Simulation summary

With DFT-PBE, we obtain for the (100) SrPd2Ge2 surface in I4/mmm (slab thickness = 8.7 Å) a DOS within ~0.2 eV of EF of 0.573 states/eV per atom.
Calculations on MoReSn2S8 in P3m1 with PBE+D3(BJ) yield a DOS within ~0.4 eV of EF of 0.221 states/eV per atom.